Calculated properties

When GdAg2 [I4/mmm] is calculated with DFT-PBE, the spin moment at the Gd site is 7.00 Bohr magnetons.